DFT results

| Compound | Symmetry | Case | Theory | Work function [eV] |
|---|---|---|---|---|
| Y3C | - | (11-20) film, about 7 Å thick, with Lu for the outermost Y | r2SCAN | 2.95 |
| blue gold (AuIn2) | - | (311)-oriented surface, 7.9 Å thin film | r2SCAN | 4.30 |
| Ca3Pd2 | P4/mbm | (101)-oriented surface, 14.5 Å thin film | PBEsol | 2.96 |
| OsTlOCl4 | - | As_O defect in a sheet, 1 of 4 replaced | r2SCAN | 6.56 |